{"formula": "Sr3La4O9", "sg": "R32", "case": "at the lattice parameters of Ba3La4O9", "xc": "r2SCAN0", "calculated smallest direct gap [eV]": 5.365}
{"formula": "Ga2AlSb3", "sg": "P31m", "xc": "PET-OMat-S (machine-learned potential)", "volume [Å³/atom]": 30.1}
{"formula": "BaTeSeS", "sg": "Pmm2", "xc": "mBEEF", "volume [Å³/atom]": 30.9}
{"formula": "Sc2Co5IrB4", "sg": "Cmmm", "xc": "LAK", "remark": "doubtful: it includes the strain energy of another functional's geometry", "formation energy [eV/atom]": -0.33}
{"formula": "CdSn3Se4", "sg": "P4/mmm", "xc": "HSE06", "elastic constant C33 [GPa]": 128.3, "elastic constant C44 [GPa]": 18.13, "Poisson's ratio (Hill average)": 0.270, "longitudinal speed of sound in a polycrystal [km/s]": 3.855, "transverse speed of sound in a polycrystal [km/s]": 2.163, "elastic Debye temperature [K]": 241.1}
{"formula": "AuPt", "sg": "P-6m2", "xc": "WC", "calculated band gap [eV]": 0.00, "measured": "Au0.5Pt0.5 (alloy): band gap = 0 eV (metallic, no gap)"}
{"formula": "double perovskite Ba2ScNbO6", "sg": "Fm-3m", "xc": "r²SCAN", "remark": "without LO-TO splitting", "highest zone-center phonon frequency [cm-1]": 794}
{"formula": "Sc6Co3InGa2", "sg": "Cmmm", "xc": "r²SCAN", "net magnetic moment [μB/atom]": 0.23}
{"formula": "AgPbSeF", "sg": "P4/nmm", "case": "-0.5% biaxial strain parallel to (001)", "xc": "CHGNet 0.3.0 (machine-learned potential)", "volume [Å³/atom]": 20.9}
{"formula": "CsCaH2F", "sg": "P4/mmm", "xc": "r2SCAN+D3(BJ)-ATM", "mean electron effective mass [m_e]": 0.46}
{"formula": "WRh7", "sg": "Fm-3m", "xc": "OFR2", "density of states within about 0.2 eV of the Fermi level [states/eV per atom]": 0.909}
{"formula": "LiSrCuF6", "sg": "P312", "xc": "r2SCAN+D4", "mean electron effective mass [m_e]": 4.83}